DFT results

When the B-In pair (BSi–InSi) in c-Si (C3v-symmetric defect, net charge -1) is calculated with RPBE at r2SCAN's lattice, the average distance between the defect B and its 3 neighbouring Si atoms in a supercell of 64 lattice sites sampled at a single k-point is 2.037 angstrom. We ran r2SCAN+rVV10 on the reaction Mo(cht)(CO)3 → C10H7MoO3* + H* (by C-H scission; Mo(cht)(CO)3 = tricarbonyl(cycloheptatriene)molybdenum) at a full inhibitor layer of bis(dimethylamino)dimethylsilane (bound by SiMe2(NMe2)2 → SiC4H12N* + C2H6N*; 1.3 per nm²) on bare W(110) (1.48 nm² cell) (remark: not checked against measurements; the inhibitors move aside, over an unknown barrier) and found that its reaction energy to the adsorbed products, relative to the separated reactants is -0.83 eV. When the reaction Ni(OCH3)2* → Ni vacancy + Ni(OCH3)2(g) at a top Ni atom (originally bonded to 5 Cl) on NiCl2(10-14) (1.44 nm² cell) is calculated with HSE06-D3(BJ)//r2SCAN+rVV10 (remark: not checked against measurements), the etch product desorption energy is 3.82 eV. We ran r2SCAN + transition-state theory with r2SCAN vibrations on paired Pd and Al vacancies in Pd2Al3 (P-3m1) (remark: this method missed its lab check on diffusion in compounds; a lower path may exist; an unusually large prefactor, for which the harmonic approximation is untested) and found that its log10 of the defect diffusion coefficient along the c axis in cm²/s at 300 °C is -14.0. We ran r2SCAN on r2SCAN+rVV10 geometries on a Cl atom (in Cl3Hf; bonded to Hf) of the adsorbed product of the step HfCl4 → HfCl3* + Cl* on bare anatase TiO2(101) (coverage 0.86 per nm²) (remark: the product may have lower forms) and found that its ground-state Bader charge of Cl is -0.59 e, its q_Bader(Cl) with the core hole (hole charge included) is 0.11 e and its adsorbate's uptake of Bader electrons in response to core ionisation (overstates the charge transfer) is 0.26. We ran scalar-relativistic MP2 on an isolated pair of neutral Ti and W atoms (lowest electronic state found, spin-unrestricted) (remark: unlike r2SCAN's) and found that its net number of unpaired electrons at 1.5 Å is 0.00. We ran B2GP-PLYP-D3(BJ)//ωB97X-D3(BJ) on the gas-phase dissociative ionization e⁻ + AlMe(nBu) → Al(nBu) + CH3⁺ + 2 e⁻ (remark: not checked against measurements) and found that its 0 K thermochemical threshold energy is 11.67 eV. We ran r2SCAN+rVV10 on rev-vdW-DF2 geometries on an ordered monolayer of the alcohol C12H26O (R-OH → RO* + ½ H2, R = dodecyl) on clean molybdenum (110) surface (grafting density 3.58 molecules/nm², 1 per simulation cell) (remark: not checked against measurements) and found that its average reaction energy per adsorbate (uncoated surface and gas as reference, negative = favourable) is -2.76 eV and its substrate work function before coating is 4.76 eV. We ran transition-state theory on HSE06-D3(BJ)//r2SCAN+rVV10 on the reaction Ru(CO)3(dmbd·H)* + H2 → RuH(CO)3* + dmbd·H2 on methylated amorphous SiO2 (a model of SiOCH), with 2.8 Si-CH3 and 1.4 OH per nm², carrying the product of O-H* + Ru(dmbd)(CO)3 → O-Ru(CO)3(dmbd·H)* (1.45 nm² cell, gas at 10 Pa) (remark: not checked against measurements; a higher saddle may lie on the way; one patch of a glass that a learned potential made; the slab may have a lower form) and found that its log₁₀ of the net reaction rate per surface site (s⁻¹) at 150 °C, side reactions ignored is -6.4, its log₁₀ of the net reaction rate per surface site (s⁻¹) at 250 °C, side reactions ignored is -4.5, its log₁₀ of the net reaction rate per surface site (s⁻¹) at 350 °C, side reactions ignored is -3.1 and its log₁₀ of the net reaction rate per surface site (s⁻¹) at 450 °C, side reactions ignored is -2.1. When layered hexagonal (held flat) AlN with Sc on 4.17% of the cation sites (stress-free, one quasi-random Al46Sc2N48 cell) is calculated with HSE06 on r2SCAN+rVV10 geometries (remark: this method missed its lab check), the calculated electronic band gap (counting any defect levels) is 4.63 eV. We ran r2SCAN + Landauer transport on an interstitial carbon impurity at the 31° asymmetrical (-5 -3 4)/(-3 2 1) boundary in CuAl2 (θ phase) (MLIP stability rank 50/95 (rank 1 most stable), solute coverage 0.91 atoms/nm²) (remark: this method missed its lab check on pure metals' clean boundaries) and found that its RA_doped − RA_clean is 0.124 fΩ m², its specific resistance is 1.12 fΩ m², its mean electron reflectivity seen from the (-5 -3 4) grain is 52.3 %, its mean electron reflectivity seen from the (-3 2 1) grain is 50.8 % and its G/A (Landauer) is 0.4590 ×10¹⁵ S/m². When the gas-phase reaction Ba(Me-amd)2 → Ba(Me-amd) + Me-amd (Me-amd: N,N'-dimethylacetamidinato) is calculated with ωB97M(2)//PBE0-D3(BJ) (remark: not checked against measurements), the DH_298 (bond dissociation enthalpy) is 372.8 kJ/mol. When a surface Zn atom (bonded to 3 O, and to Cl of the adsorbate; 1.8 Å below the adsorbate-free surface's top heavy atom) beside intact adsorbed SiH2Cl2 on bare amorphous InGaZnO4 (coverage 0.86 per nm²) is calculated with HSE06 ΔSCF on r2SCAN+rVV10 geometries (remark: its lab check passed, but had no case like this; one small patch, and a learned potential made the glass; at best metastable, as a reacted form is lower), the Zn 2p3/2 BE shift from the substrate signal is 0.71 eV. We ran DFT-PBEsol on Si at an interstitial site (Si_i) in HfO2 (Pca21) (in the lowest-energy configuration along its migration path) (remark: a rival form or path lies close; not checked against measurements) and found that its V_rel (q = 0) is 12.5 Å³. When Ge (Fd-3m) with As on 0.781% of the Ge sites (3.4×10²⁰ cm⁻³) (periodic array of neutral dopants, at the undoped r2SCAN lattice, no spin-orbit coupling, conduction band edge taken at L) is calculated with HSE06 on r2SCAN geometries (remark: not checked against measurements; the sampled k-points may miss some valleys), the penetration of the Fermi level into the conduction band of the impurity-free host with as many electrons in a uniform positive background is 0.295 eV. We ran ωB97M-V/C-PCM//B3LYP-D4 on Si nitride Si-N bond cleavage by H2PO4⁻ (Si(OH)3-N(SiH3)2 cluster, aqueous phase) (3 additional explicit water molecules, 1 M etchant, associative mechanism) (remark: this method missed its lab check) and found that its relative free energy of the product complex (PC) at 25 °C, with the sum of the isolated reactants set to zero is -21.0 kJ/mol.